According to r²SCAN on r²SCAN+rVV10 geometries, the reaction Si-CH3 + H2O → Si-OH + CH4 of one molecule with one Si-CH3 bond in methylated silica glass (SiCOH) with equal numbers of methyl groups and Si atoms (simulation cell Si₂₂C₂₂O₃₃H₆₆) (one bond chosen as representative, 1.84 Å long, coordination 3 O + 1 C at the attacked Si and 3 H + 1 Si at the leaving C, angles to the bond at that C 109°, 112°, 112°) (remark: the same calculation in r2SCAN+rVV10 missed its lab check on reaction energies; the glass is a bond-switching model) has a reaction energy (from the free gas and the empty glass, with the by-product removed to the gas, negative if favourable) of -1.28 eV.

At the r²SCAN+rVV10 level, an unsupported (001) nanosheet of 6 cation layers taken from the θ polymorph of Al₂O₃ (C2/m) (3 H₂O adsorbed per side per 34 Å², (2×1) surface unit cell, indices of the 11.8 × 2.9 × 5.6 Å bulk cell) (remark: not checked against measurements; some molecules are loosely bound and turn easily; sensitive to the arrangement of H) shows a mean bond length of OH bound to 2 cations (at the face with the higher vacuum level) of 1.85 Å, a mean Bader charge of OH bound to 2 cations (at the face with the higher vacuum level) of -0.85 e and a mean Bader charge of H2O bound to no cations (at the face with the higher vacuum level) of 0.00 e.

According to ωB97M-V/SMD//B3LYP-D4 with no outer waters, [Ba(C₄H₄O₆)(H₂O)₇] (solvent: water) (distorted bicapped square antiprismatic, singlet, ligand bound by 2 alcohol OH and 1 carboxyl O, protonated at coordinated alcohol O ×2; ligand, in any protonation state: L-tartrate) has an intrinsic atomic orbital charge on Ba of 1.82 e, an intrinsic atomic orbital charge on the L-tartrate ligand of -1.77 e, a mean intrinsic atomic orbital charge per water ligand of -0.01 e and an intrinsic atomic orbital charge on the most positive H of 0.422 e.

According to r²SCAN + T-matrix and Boltzmann transport, In_Ga in beta-gallium(III) oxide (space group No. 12) (neutral defects on octahedrally coordinated Ga sites at 1×10²⁰ cm⁻³) (remark: this method missed its lab check) has a mean phonon-defect scattering rate from the mass change alone (1.5 THz) of 0.21 ns⁻¹, a mean phonon-defect scattering rate from the mass change alone (2 THz) of 0.91 ns⁻¹, a mean phonon-defect scattering rate from the mass change alone (3 THz) of 7.8 ns⁻¹, a mean phonon-defect scattering rate from the mass change alone (4 THz) of 23 ns⁻¹ and a mean phonon-defect scattering rate from the mass change alone (6 THz) of 14 ns⁻¹.

At the HSE06 hybrid DFT level, W_Si in 4H-silicon carbide (space group No. 186) (4H polytype, quasicubic silicon site, +2 charge state) (remark: from a small supercell, whose images affect the defect strongly) shows an on-site force constant of W (softest direction) of 35.5 eV/Å², an on-site force constant of W (intermediate direction) of 42.1 eV/Å² and an on-site force constant of W (stiffest direction) of 42.1 eV/Å².

According to r²SCAN+rVV10, an isolated slab with 5 metal-atom layers built from bulk P42/nmc Hf₀.₅Zr₀.₅O₂ in the (101) orientation (indices in the a, b, c = 3.6, 3.6, 5.2 Å setting, Hf/Zr alternating plane by plane, after adsorption of 3 NH₃ per side per 45 Å² cell) (remark: not checked against measurements; it may have no barrier to the lower form; some molecules are loosely bound and turn easily; sensitive to the arrangement of H; only metastable; the k-mesh can miss a band edge) has an ionisation energy (face with the higher vacuum level) of 4.95 eV, an ionisation energy (face with the lower vacuum level) of 4.58 eV, an electron affinity (face with the higher vacuum level) of 1.04 eV, an electron affinity (face with the lower vacuum level) of 0.67 eV and a calculated band gap (counting any surface states) of 3.91 eV.

According to optB88-vdW//rev-vdW-DF2, Al(N(CH₃)₂)* decomposition to Al* and N(CH₃)₂* on aluminum-terminated Al₃Ta(110) (remark: this method puts whole depositions too far uphill) has a reaction energy (each species adsorbed separately) of -0.36 eV.

At the r²SCAN+rVV10 level, wurtzite AlN co-doped with Zn (12.5% of cation sites) and Hf (12.5% of cation sites) (stress-free, Al₃₆Zn₆Hf₆N₄₈ SQS supercell, one configuration, monodomain) (remark: not checked against measurements) shows a piezoelectric constant e33 of 2.20 C/m², a piezoelectric constant e31 of -0.75 C/m², a piezoelectric constant e15 of -0.28 C/m² and a piezoelectric constant e31,f of a clamped film of -1.74 C/m².

According to optB88-vdW//rev-vdW-DF2, SiHCH₃* decomposition to CH₃* + SiH* on an Si-terminated IrSi(011) slab with axes labelled so that b < a < c (remark: not checked against measurements) has a reaction energy (each species adsorbed separately) of 0.08 eV.

At the optB88-vdW//rev-vdW-DF2 level, SiF₂* ⟶ SiF* + F* at the Si-terminated (011) facet of RhSi (MnP structure type, lattice constants b < a < c) (remark: not checked against measurements) shows a reaction energy (each species adsorbed separately) of 0.12 eV.

At the r2SCAN meta-GGA level, substitutional P on the Al sublattice at the L12 Al₃Sc Σ11[1-10](113) STGB (1 solute atom per 1.11 nm²) (remark: not checked against measurements) shows a segregation energy from a substitutional site in bulk Al3Sc (negative if bound) (most stable site) of -0.69 eV.

According to B2GP-PLYP-D3(BJ)//ωB97X-D3(BJ), the gas-phase dissociative electron attachment e⁻ + SnMe2(OMe)2 → SnMe2(OMe)⁻ + OCH3 (remark: not checked against measurements) has a thermochemical threshold energy at 0 K of 1.56 eV.

At the r²SCAN on HSE06 geometries level, the B_Si–Cuᵢ center in low quartz (silica) (charge -1, spin 1/2, about C2 symmetry, nucleus: O with 1 B at 1.51 Å, 1 Si at 1.61 Å and 1 Cu at 2.07 Å, 2.07 Å from the atom with the most spin, mean of 2 alike) (remark: this charge is never the stable one) shows a quadrupole coupling eQVzz/h of ¹⁷O of -5.43 MHz and a net spin on the atom (in its Voronoi cell) of 0.016 electrons.

At the PBE0-D3(BJ)/SMD//B3LYP-D4 level, the aqueous cleavage of the Si-O bond of Si(OSiH3)2(CH3)-OSiH3 (a cluster model of a low-k organosilicate) by H2F3⁻ (3 further explicit waters, etchant at 1 mol/L, associative path) (remark: this method missed its lab check) shows a Gibbs energy barrier at 25 °C (largest rise from the reactants or any minimum reached first) of 76.1 kJ/mol and a log10 of the Eyring rate per bond in s⁻¹ (25 °C, 1 mol/L of etchant) of -0.5.

According to HSE06 hybrid DFT, wurtzite GaN with Zn on 25% of the cation sites and Ti on 25% of the cation sites (stress-free, one quasi-random Ga24Zn12Ti12N48 cell) (remark: not checked against measurements) has a static permittivity perpendicular to c (at fixed strain) of 11.65 and a static permittivity along c (at fixed strain) of 13.45.

At the r²SCAN+rVV10 level, a short-circuited Au(001)/BaTiO₃(001)/Au(001) capacitor with a tetragonal P4mm film (17 cation planes thick, ending in TiO2, fcc Au strained to fit the film, abrupt single-domain model, planes counted from the interface that the polarization points away from) (remark: not checked against measurements) shows an out-of-plane polar cation-anion offset in cation plane 13 of 0.02 Å, an out-of-plane polar cation-anion offset in cation plane 14 of 0.00 Å, an out-of-plane polar cation-anion offset in cation plane 15 of -0.04 Å, an out-of-plane polar cation-anion offset in cation plane 16 of 0.00 Å and an out-of-plane polar cation-anion offset in cation plane 17 of -0.07 Å.